Calculated properties

| crystal | space group | system | functional | result | experiment |
|---|---|---|---|---|---|
| Hf1 N6 Ta2 Zr3 | P-6m2 | on the lattice of HfTa2Nb3N6 | DFT (r2SCAN) | nearest-neighbor distance averaged over all atoms 2.197 Å; average nearest-neighbor distance at the 6-coordinate Zr site 2.239 Å | - |
| Fe1 Mn5 | P-62m | - | MACE-MPA-0 (machine-learned potential) | K0 235 GPa | - |
| L10 MnPd | - | -2.25% uniaxial strain along [110] | DFT (r2SCAN) | density of states within about 0.4 eV of the Fermi energy 0.444 states/eV per atom; ω_max(Γ) of the simulation cell 217.4 cm^-1; maximum local spin moment 4.261 Bohr magnetons; total energy per atom referenced to zero strain 3.988 meV atom⁻¹; longitudinal stress in uniaxial tension (+) or compression (−) -3.767 GPa | unstrained MnPd (CuAuI type, P4/mmm): ordered moment = 4.4 μB (for Mn, 298 K, neutron diffraction) |
| Ba1 La2 Te5 Zn1 | I4/mcm | - | PET-MAD-S 1.6 (machine-learned potential) | single-crystal elastic constant C44 19.24 GPa; Hill-averaged Poisson ratio 0.285; polycrystalline longitudinal elastic wave velocity vl 3.293 km/s; transverse sound velocity vt of the polycrystalline aggregate 1.805 km/s; Debye temperature from elastic constants 185.9 K | - |